Within MS1, monoclinic Cu$_2$Pd$_5$Sb in C2/m is found to have a density of states within about 0.4 eV of the Fermi level of 0.446 states/eV per atom.

Ga incorporated on the Al sublattice (GaAl) (site 3 of 4) in monoclinic Al$_5$Ni$_2$Ti in P2/m (on 1 of 20 sublattice sites) was studied in BEEF-vdW, where its density of states within about 0.4 eV of the Fermi level equals 0.607 states/eV per atom.

Within PBEsol, a neutral Si vacancy defect (VSi) in tetragonal FeGdSi in P4/nmm (24-site supercell) (remark: doubtful) is found to have a density of states within about 0.4 eV of the Fermi level of 1.003 states/eV per atom, a spin polarisation near the Fermi level of 16.28 %, a net spin moment of the cell of 54.91 μB and a largest spin moment on one atom of 7.093 μB.

A sheet of AlGeTe$_3$ was studied in LDA, where its density of states within about 0.4 eV of the Fermi level equals 0.431 states/eV per atom.

A neutral Nb vacancy in CaNb2Ir2 in I4/mmm (25-atom cell) was studied in HISS, where its density of states within about 0.4 eV of the Fermi level equals 0.439 states/eV per atom.

tetragonal Zn$_6$AuAg$_3$Rh$_2$ in I4mm was studied in PBEsol, where its density of states within about 0.4 eV of the Fermi level equals 0.263 states/eV per atom, its shear modulus (Hill average) equals 45.57 GPa, its Young's modulus (Hill average) equals 123.1 GPa, its highest zone-centre vibration of the computed cell equals 244.3 cm⁻¹, its energy of mixing from RhAu2Zn3 and RhAg2Zn3 in the P4/mmm structure equals -6.789 meV/atom and its Poisson's ratio (Hill average) equals 0.350.

Within r²SCAN+D3(BJ), a neutral Mg-on-Zn antisite defect (MgZn) in monoclinic Zn$_4$Mg$_8$Sr in C2/m (26-site supercell) (remark: doubtful) is found to have a density of states within about 0.4 eV of the Fermi level of 0.354 states/eV per atom.

Zn incorporated on the Ga sublattice (ZnGa) in orthorhombic GaRhY in Pnma (on 1 of 8 sublattice sites) was studied in HSE06, where its density of states within about 0.4 eV of the Fermi level equals 0.425 states/eV per atom.